First-principles data

Ni(tmeda)Cl2 adsorbed on Ni/Si-terminated NiSi(111) precovered with 2.6 N(CH3)2 per nm² (1.54 nm² cell, tmeda: tetramethylethylenediamine) was studied in rev-vdW-DF2 (remark: an adsorbed state may be short-lived), where its d_max(Ni-N) within the adsorbate equals 2.00 Å, its d_max(C-N) within the adsorbate equals 1.49 Å, its intra-adsorbate C–C bond length equals 1.51 Å and its d_max(Ni-Cl) within the adsorbate equals 2.17 Å.